* Ag$_2$GeTeSe$_2$ (No. 44): r2SCAN+rVV10 atomic volume 27.1 Å3/atom
* Mg$_{15}$ZnSn$_{16}$As$_{16}$P$_{16}$ (No. 5): HSEsol atomic volume 25.5 Å3/atom